DFT results

Calculations on anatase TiO₂:Ce (4 Ce_Ti per 8 f.u.) (one quasi-random cell, stress-free, space group P21) with r2SCAN+rVV10 (remark: not checked against measurements; the anatase cell is probably only metastable; the anatase cell is partly reconstructed) yield a shortest lattice constant of 4.156 Å, a middle lattice constant of 4.156 Å, a longest lattice constant of 9.796 Å, a volume per formula unit of 42.05 Å³ and a largest displacement from an ideal site of 0.79 Å.

With r2SCAN+rVV10, we obtain for TiO₂ in the brookite structure with substitution of 6 Ge for Ti per 8 f.u. (one quasi-random cell, stress-free, space group Pc) (remark: not checked against measurements; the brookite cell's phonons weren't tested) a shortest lattice constant of 5.039 Å, a middle lattice constant of 5.317 Å, a longest lattice constant of 8.889 Å, a volume per formula unit of 29.77 Å³ and a largest displacement from an ideal site of 0.07 Å.

Calculations on brookite TiO2 with 2 La for Ti and 1 O vacancy in 16 formula units (lowest arrangement found, stress-free, space group P1) with r2SCAN+rVV10 (remark: not checked against measurements; the brookite cell is partly reconstructed; the brookite cell's phonons weren't tested) yield a shortest lattice constant of 5.216 Å, a middle lattice constant of 5.392 Å, a longest lattice constant of 9.589 Å, a volume per formula unit of 33.70 Å³ and a largest displacement from an ideal site of 1.19 Å.

With r2SCAN+rVV10, we obtain for brookite TiO₂:Ca (1 Ca_Ti + 1 V_O per 8 f.u.) (lowest arrangement found, stress-free, space group P1) (remark: not checked against measurements; the brookite cell is partly reconstructed; the brookite cell's phonons weren't tested) a shortest lattice constant of 5.346 Å, a middle lattice constant of 5.535 Å, a longest lattice constant of 9.561 Å, a volume per formula unit of 35.22 Å³ and a largest displacement from an ideal site of 1.18 Å.

Calculations on brookite TiO2 with 4 In for Ti and 2 O vacancies in 8 formula units (lowest arrangement found, stress-free, space group P1) with r2SCAN+rVV10 (remark: not checked against measurements; the brookite cell is probably only metastable; the brookite cell is partly reconstructed; the brookite cell's phonons weren't tested) yield a shortest lattice constant of 5.181 Å, a middle lattice constant of 5.322 Å, a longest lattice constant of 10.430 Å, a volume per formula unit of 35.40 Å³ and a largest displacement from an ideal site of 1.35 Å.

With r2SCAN+rVV10, we obtain for TiO₂ in the brookite structure with substitution of 1 Zr for Ti per 8 f.u. (stress-free, space group P1) (remark: not checked against measurements; the brookite cell's phonons weren't tested) a shortest lattice constant of 5.169 Å, a middle lattice constant of 5.483 Å, a longest lattice constant of 9.282 Å, a volume per formula unit of 32.88 Å³ and a largest displacement from an ideal site of 0.19 Å.

Calculations on anatase-phase TiO₂ with 1 Lu substituted for Ti and 1 H inserted interstitially in a cell of 8 formula units (lowest arrangement found, stress-free, space group Cm) with r2SCAN+rVV10 (remark: not checked against measurements) yield a shortest lattice constant of 3.783 Å, a middle lattice constant of 3.812 Å, a longest lattice constant of 9.890 Å, a volume per formula unit of 35.65 Å³ and a largest displacement from an ideal site of 0.67 Å.

With r2SCAN+rVV10, we obtain for anatase-type TiO₂ with Ti-site co-doping by 1 Al and 1 Sb per 16 formula units (lowest arrangement found, stress-free, space group Pmm2) (remark: not checked against measurements) a shortest lattice constant of 3.773 Å, a middle lattice constant of 3.775 Å, a longest lattice constant of 9.557 Å, a volume per formula unit of 34.03 Å³ and a largest displacement from an ideal site of 0.09 Å.